| compound | symmetry | method | atomic volume [Å3/atom] |
|---|---|---|---|
| Th₄SbTe₃ | Im-3m | r²SCAN | 28.8 |